DFT results

When P$_{Se}$-V$_{W}$ in 2H-WSe$_2$ (#194) (2H phase, experimental lattice parameters, -1 charge state, Cs symmetry) is calculated with PBEsol (remark: the ground state's spin is unsure), the phosphorus–selenium bond distance in the defect center is 2.321 Å.